CsNaTiO3 (Cmcm) | r²SCAN | rms displacement of Cs along the a axis at 298 K: 0.117 angstrom | rms displacement of Cs along the b axis at 298 K: 0.120 angstrom | r.m.s. amplitude of thermal vibration of Cs along the c-axis at T = 298 K: 0.103 angstrom | rms displacement of Na along the a axis at 298 K: 0.107 angstrom | rms displacement of Na along the b axis at 298 K: 0.121 angstrom | r.m.s. amplitude of thermal vibration of Na along the c-axis at T = 298 K: 0.109 angstrom
CaPtSbO6 (P-31c) | r²SCAN | root-mean-square displacement of Ca along one axis at 0 K: 0.049 angstrom | root-mean-square displacement of Pt along one axis at 0 K: 0.027 angstrom | root-mean-square displacement of Sb along one axis at 0 K: 0.032 angstrom | root-mean-square displacement of O along one axis at 0 K: 0.056 angstrom
ZnBeS$_{2}$ (Pna2$_{1}$) | r²SCAN | volume: 16.8 Å^3/atom
Na$_{2}$H$_{4}$Te$_{2}$O$_{7}$ (P$\bar{1}$), conduction electrons | r2SCAN + spin-orbit coupling | peak thermoelectric power factor per relaxation time at 300 K: 10 ×10¹⁰ W/(m K² s) | peak thermoelectric power factor per relaxation time at 600 K: 16 ×10¹⁰ W/(m K² s) | peak thermoelectric power factor per relaxation time at 900 K: 19 ×10¹⁰ W/(m K² s)
BaAg$_{2}$GeS$_{4}$ (I$\bar{4}$2m) | r²SCAN | linear strain along a (%) per 1% increase in volume: 0.15 | axial strain ε$_{c}$ (%) at a volume strain of 1%: 0.70
Cu$_{2}$ZnSiSe$_{3}$S (Cm) | r²SCAN | high-frequency dielectric constant: 7.90 | ionic part of the relative permittivity: 2.37 | refractive index (RI): 2.81 | double refraction: 0.117 | sub-bandgap reflectance: 0.226 | α$_{e}$: 27.0 Å³ per formula unit
BiGa2Al(BO3)4 (C2) | r²SCAN | specific heat at constant volume at 298 K: 0.504 J g⁻¹ K⁻¹
NaZnSiO4H (P2_12_12_1, no. 19) | r²SCAN | total (electronic + ionic) dielectric constant: 6.9